## Ga3AlAs3Sb (R3m), (11-20) surface, 4.1 Å film
r2SCAN results
surface energy per unit area: 0.53 J m-2

## HfInN2 (P4/nmm)
HSE06 results
DOS near EF (about ±0.4 eV): 0.140 states/eV per atom

## Ta₈Nb₃(110) slab (C2/m, monoclinic), 8.9 Å film
PET-OMat-S (machine-learned potential) results
surface energy per unit area: 2.37 J m-2

## ordered Sn₂HgSe₀.₅STe₁.₅ (Pm, monoclinic)
PBE0-1/3 results
photon energy at which the absorption coefficient reaches 10 μm⁻¹: 2.225 eV
optical reflectivity at a wavelength of 589 nm: 44.26 %
index of refraction at 589 nm: 4.966
extinction coefficient κ (λ = 589 nm): 0.204
index of refraction at 193 nm: 1.336
extinction coefficient κ (λ = 193 nm): 2.050

## NbMo₃SSe₇ (P3m1, trigonal), Cl dopant on a S site (Cl_S), 1 in 4
GFN1-xTB (tight binding) results
DOS near EF (about ±0.4 eV): 0.389 states/eV per atom

## MAX-phase Zr₂GaC(112̄0) slab, 8.2 Å film
PBEsol results
average nearest-neighbor distance: 2.291 Å
film thickness measured between the outermost atomic centers: 6.473 Å
shortest interatomic contact: 2.157 Å

## Ca₂MgO₃(001) slab (Immm, orthorhombic), 19.5 Å film
HSE06 results
average nearest-neighbor distance: 2.218 Å
film thickness measured between the outermost atomic centers: 17.75 Å
shortest interatomic contact: 2.078 Å

## La6BiSb3Te2 (P-1)
WC results
DOS near EF (about ±0.4 eV): 0.392 states/eV per atom

## double perovskite MgLa₂GeO₆, Nb dopant on a Ge site (Nb_Ge), 1 in 4
r2SCAN results
cell spin magnetic moment: 1 μ_B
largest local spin magnetic moment μ_spin: 0.450 μ_B

## full-Heusler TiMn₂Ge(110) slab, 8.2 Å film
PBEsol results
remark: doubtful
surface energy per unit area: 2.29 J m-2

## Hf₂TiN(010) slab (Immm, orthorhombic), 10.2 Å film
TASK results
DOS near EF (about ±0.2 eV): 0.529 states/eV per atom

## MgSn₇O₈ (Amm2, orthorhombic)
rMS-RPBEl results
remark: doubtful: it includes the strain energy of another functional's geometry
formation enthalpy: -1.25 eV/atom

## KHClI (Pm), neutral O interstitial, 32-atom cell
HSE06 results
calculated maximum bandgap in the neighbourhood of the Fermi energy: 4.271 eV
calculated HOMO-LUMO energy gap ΔEHL: 4.271 eV

## In₂GaAl₃P₆ (C2, monoclinic), neutral P vacancy defect (Vac_P) (next to 2 Al and 2 In), 36-atom cell, from the pure elements
LDA results
remark: doubtful: it includes the strain energy of another functional's geometry
formation enthalpy: 3.14 eV

## CaMgGe(100) slab (Pnma, orthorhombic), 14.8 Å film
LDA results
remark: doubtful: it includes the strain energy of another functional's geometry
surface energy per unit area: 1.06 J m-2

## Zr₄N₃ (I4/mmm, tetragonal), neutral N self-interstitial (Nᵢ), 35-atom cell
LDA results
DOS near EF (about ±0.4 eV): 0.417 states/eV per atom

## Ga₅AlSb₆ (Pm, monoclinic), neutral Ga-on-Sb antisite defect (Ga_Sb) (site 2 of 6), 24-atom cell
r2SCAN results
avg. 1NN radial relaxation around the defect (+ outward, − inward): -0.141 Å
maximum host-atom displacement: 0.167 Å

## titanite-type CaGe₂O₅ (C2/c, monoclinic), S dopant on an O site (S_O) (site 1 of 3), 1 in 20
HSE06 results
calculated maximum bandgap in the neighbourhood of the Fermi energy: 3.032 eV
calculated HOMO-LUMO energy gap ΔEHL: 3.032 eV

## TaW2Mo (Imm2), (010) surface, 11.2 Å film
r²SCAN+SOC results
calculated bandgap energy: 0.00 eV

## ZrTiSeTe3 (Pm), In substituting for Ti, 1 in 4
HSE06+D3(BJ) results
remark: doubtful: the average over energy may be far from the value at the Fermi level itself, and can even change the other way
DOS near EF (about ±0.4 eV): 0.190 states/eV per atom

## WRh₃(100) slab (I4/mmm, tetragonal), 3.8 Å film
MACE-MPA-0 (machine-learned potential) results
surface energy per unit area: 2.40 J m-2

## Li2AlGaSe4 (Pc)
PET-OMat-S (machine-learned potential) results
Voigt–Reuss–Hill shear modulus: 18.68 GPa
Hill Young's modulus EH: 47.83 GPa
highest Γ-point phonon frequency of the simulation cell: 369.0 cm^-1
Poisson's ratio from the Hill-averaged bulk and shear moduli: 0.280
vL (polycrystal): 4.062 km s⁻¹
shear sound speed (polycrystalline): 2.244 km s⁻¹

## ordered GaP₀.₂Sb₀.₈(100) slab (Imm2, orthorhombic), 8.5 Å film
LDA results
electron affinity (EA): 4.23 eV

## ordered BeGeP₀.₅As₁.₅ (C2, monoclinic), In dopant on a Ge site (In_Ge), 25% In
r2SCAN results
lattice constant a: 12.18 Å
unit-cell parameter b: 5.368 Å
c-axis length: 5.377 Å
avg. dopant–NN distance (4 neighbors): 2.566 Å
relative variation of the volume per atom: 2.926 %

## Mo₃Cr₄ (I4/mmm, tetragonal)
r2SCAN results
lattice constant a: 2.983 Å
c-axis length: 20.90 Å
density: 8.858 g/cc
average nearest-neighbor distance: 2.553 Å
shortest interatomic contact: 2.527 Å

## SrAu₃Sn₃ (Pmmn, orthorhombic)
SevenNet-0 (machine-learned potential) results
remark: doubtful: it relaxed to a cell whose proportions differ from the given one's by over 8%; without LO-TO splitting
top zone-centre optical mode: 129 cm^-1

## Pt₃B (P6₃22, hexagonal), Al dopant on a B site (Al_B), 1 in 6
r2SCAN results
DOS near EF (about ±0.4 eV): 0.468 states/eV per atom

## Ti₃Pt₂NiSi₃ (P3m1, trigonal)
r²SCAN+rVV10 results
formation enthalpy: -0.95 eV/atom

## La₄O (Pm3̄m, cubic), F dopant on an O site (F_O), 25% F
PBEsol results
DOS near EF (about ±0.4 eV): 1.071 states/eV per atom

## Pd₆Sb₂P (P6̄2m, hexagonal)
r2SCAN results
lattice constant a: 6.907 Å
c-axis length: 3.609 Å
density: 10.17 g/cc
average nearest-neighbor distance: 2.563 Å
shortest interatomic contact: 2.466 Å

## CoFe(110) slab (Pm3̄m, cubic), 4.0 Å film
r2SCAN results
DOS near EF (about ±0.2 eV): 0.633 states/eV per atom
degree of spin polarisation around EF: -61.72 %
largest local spin magnetic moment μ_spin: 3.083 μ_B
orbital magnetic moment of the most magnetic element: 0.058 μ_B

## Co₂ZnSi (P4/mmm, tetragonal)
SevenNet-l3i5 (machine-learned potential) results
lowest q = 0 optical phonon frequency ν_opt (minus sign if imaginary): 135.6 cm^-1